Calculated properties

midway stacking between AbBcBbA BcCaCcB and AbBcBbA CaAbAaC of a parallel WSi₂N₄ bilayer, under 1 GPa of vertical compressive stress, atomic planes lettered upward, capitals mark anions
functional: LDA
remark: not checked against measurements
energy (enthalpy) relative to AbBcBbA BcCaCcB stacking: 14.39 meV per unit cell
spacing of the atomic planes bounding the van der Waals gap: 2.972 Å